Calculated properties

crystal	case	functional	remark	shortest bond length Zr-O [Å]	longest bond length Zr-O [Å]	bond length Zr-O (to the adsorbate) [Å]
hydroxylated (-111) surface of monoclinic ZrO2 with 4.5 bridging OH groups per nm²	surface Zr atom (bonded to 6 O, and to O of the adsorbate; 1.3 Å below the adsorbate-free surface's top heavy atom) beside intact adsorbed SiMe3(OEt), coverage 0.75 per nm²	r2SCAN+rVV10	a bond of the surface opens	2.02	2.25	2.50